Computed values

Formula, Space group, System, Functional, Result
SiAsS, "P-1, no. 2", calculated at 300 K, r2SCAN+rVV10, cubic anharmonic force as a percentage of the harmonic force at classical thermal displacements 15; 4ph percentage of the scattering rate of heat-carrying modes 11; tunnelling contribution as a percentage of thermal conductivity 1
Co2FeGeO6, "R3, no. 146", calculated at 600 K, r2SCAN+U, κph 7.0 W/(m K); lattice contribution to thermal conductivity in the isotopically pure limit 7.0 W/(m K); κph with boundary scattering for 100 nm grains 5.0 W/(m K); lattice thermal diffusivity 1.8 mm²/s; volumetric heat capacity at constant volume 3.95 MJ/(m³ K); heat-capacity-weighted relative anharmonic linewidth (% of phonon frequency) 2.6
YAgSe2, "P2_12_12_1, no. 19", conduction-band electrons, HSE06 with spin–orbit coupling, maximum PF/τ at 300 K 10 ×10¹⁰ W/(m K² s); maximum PF/τ at 600 K 25 ×10¹⁰ W/(m K² s); maximum PF/τ at 900 K 43 ×10¹⁰ W/(m K² s)
ZnO, F-43m, -, r²SCAN, electron Fröhlich parameter αe 0.690; electron polaron binding energy Ep 48 meV; effective mass of the electron polaron 0.21 m_0; hole Fröhlich parameter αh 1.85; polaron binding energy Ep (holes) 131 meV; effective mass of the hole polaron 2.4 m_0
SrAl4, I4/mmm, -, r²SCAN, percentage change in lattice constant a for a volume change of 1% 0.37; relative change in cell parameter c (%) for a relative volume change of 1% 0.26
MgInGaSe4, I-4, holes, HSE06 with spin–orbit coupling, thermoelectric power at 900 K and a carrier density of 1e+18 cm⁻³ 753 μV K⁻¹; thermoelectric power at 900 K and a carrier density of 1e+19 cm⁻³ 555 μV K⁻¹; thermoelectric power at 900 K and a carrier density of 1e+20 cm⁻³ 358 μV K⁻¹; thermoelectric power at 900 K and a carrier density of 1e+21 cm⁻³ 175 μV K⁻¹
KAs4O6(N3), P6/mmm, electrons, HSE06 with spin–orbit coupling, thermoelectric power at 300 K and a carrier density of 1e+18 cm⁻³ -396 μV K⁻¹; thermoelectric power at 300 K and a carrier density of 1e+19 cm⁻³ -207 μV K⁻¹; thermoelectric power at 300 K and a carrier density of 1e+20 cm⁻³ -63 μV K⁻¹; thermoelectric power at 300 K and a carrier density of 1e+21 cm⁻³ -57 μV K⁻¹
SrAl4O7, "C2/c, no. 15", -, r²SCAN, u_rms(Sr) along a at 298 K 0.095 Å; u_rms(Sr) along b at 298 K 0.079 Å; r.m.s. amplitude of thermal vibration of Sr along the c-axis at T = 298 K 0.084 Å; u_rms(Al) along a at 298 K 0.072 Å; u_rms(Al) along b at 298 K 0.069 Å; r.m.s. amplitude of thermal vibration of Al along the c-axis at T = 298 K 0.067 Å
K2PdF6, "P-3m1, no. 164", calculated at 300 K, r²SCAN, κph 1.1 W/(m K); lattice contribution to thermal conductivity in the isotopically pure limit 1.1 W/(m K); κph with boundary scattering for 100 nm grains 1.0 W/(m K); lattice thermal diffusivity 0.45 mm²/s; volumetric heat capacity at constant volume 2.44 MJ/(m³ K); heat-capacity-weighted relative anharmonic linewidth (% of phonon frequency) 6.8
La3NiGaS7, "P6_3, no. 173", -, r²SCAN, per-axis rms displacement of La atoms from equilibrium at 0 K 0.038 Å; per-axis rms displacement of Ni atoms from equilibrium at 0 K 0.048 Å; per-axis rms displacement of Ga atoms from equilibrium at 0 K 0.043 Å; per-axis rms displacement of S atoms from equilibrium at 0 K 0.053 Å
AgGeF5, C2/c, -, r²SCAN, per-axis rms displacement of Ag atoms from equilibrium at 0 K 0.049 Å; per-axis rms displacement of Ge atoms from equilibrium at 0 K 0.041 Å; per-axis rms displacement of F atoms from equilibrium at 0 K 0.068 Å
AuScS2, "R-3m, no. 166", -, r²SCAN, r.m.s. amplitude of thermal vibration of Au along the c-axis at T = 298 K 0.085 Å; root-mean-square displacement of gold perpendicular to the c axis at 298 K 0.175 Å; r.m.s. amplitude of thermal vibration of Sc along the c-axis at T = 298 K 0.120 Å; root-mean-square displacement of scandium perpendicular to the c axis at 298 K 0.100 Å; r.m.s. amplitude of thermal vibration of S along the c-axis at T = 298 K 0.084 Å; root-mean-square displacement of sulfur perpendicular to the c axis at 298 K 0.110 Å